DFT results

formula; space group; case; method; WF [eV]
CuCoSi2 (010); Pmc21; film 17.0 angstroms in thickness; WC; 3.89